| Compound | Case | Method | Remark | Result |
|---|---|---|---|---|
| the reaction MoH2(EtCp)2* → MoH2(cyclo[C(CH2CH2)CHCHCHCH])(EtCp)* + H* on Mo(110) precovered with 9.1 H per nm² | 1.75 nm² cell | harmonic transition-state theory on rev-vdW-DF2 | this method missed its lab check on clean surfaces' barriers; an adsorbate's ring lies on the surface, and has nearly left its metal; may be too fast, as any rise to the separated fragments isn't counted | log10 of the forward rate constant in s⁻¹ at 200 °C 3.4; log10 of the forward rate constant in s⁻¹ at 300 °C 4.9; log10 of the forward rate constant in s⁻¹ at 400 °C 5.9 |
| the reaction N2H4* → NH2NH* + H* on Ir(211) precovered with 1.6 (MeCp) per nm² | 1.82 nm² cell | harmonic transition-state theory on optB88-vdW//rev-vdW-DF2 | the same calculation in rev-vdW-DF2 missed its lab check on clean surfaces' barriers | log10 of the forward rate constant in s⁻¹ at 200 °C 8.5; log10 of the forward rate constant in s⁻¹ at 300 °C 9.2; log10 of the forward rate constant in s⁻¹ at 400 °C 9.8; 300 °C reverse rate constant per site at unit coverages, log10(k/s⁻¹) 2.2 |
| reaction Ru(C6H6)(tmm)* → Ru(tmm)* + C6H6* on Ru(0001) precovered with 10.1 O per nm² | 1.59 nm² cell, tmm: trimethylenemethane | harmonic transition-state theory on optB88-vdW//rev-vdW-DF2 | the same calculation in rev-vdW-DF2 missed its lab check on clean surfaces' barriers; the path may rise further; only an estimate, as no saddle converged; may be too fast, as any rise to the separated fragments isn't counted | log10 of the forward rate constant in s⁻¹ at 200 °C 6.3; log10 of the forward rate constant in s⁻¹ at 300 °C 7.5; log10 of the forward rate constant in s⁻¹ at 400 °C 8.3; log10 of the reactive sticking coefficient at 300 °C, neglecting site blocking by the layer -0.3 |
| HCOOH* → COOH* + H* step on the (111) facet of Rh precovered with 1.3 hfac per nm² | 1.57 nm² cell, hfac: hexafluoroacetylacetonate | harmonic transition-state theory on r2SCAN+rVV10//rev-vdW-DF2 | the same calculation in rev-vdW-DF2 missed its lab check on clean surfaces' barriers; the slab's lower magnetic state isn't used | log10 of the forward rate constant in s⁻¹ at 200 °C 8.5; log10 of the forward rate constant in s⁻¹ at 300 °C 9.2; log10 of the forward rate constant in s⁻¹ at 400 °C 9.7; 300 °C reverse rate constant per site at unit coverages, log10(k/s⁻¹) 2.4 |
| the reaction CH2CHCH* → CHCHCH* + H* on Si/Ti-terminated C54-TiSi2(131) (axes a < b < c) | - | harmonic transition-state theory on RPBE//rev-vdW-DF2 | - | log10 of the forward rate constant in s⁻¹ at 200 °C 4.7; log10 of the forward rate constant in s⁻¹ at 300 °C 6.1; log10 of the forward rate constant in s⁻¹ at 400 °C 7.0; 300 °C reverse rate constant per site at unit coverages, log10(k/s⁻¹) 8.1 |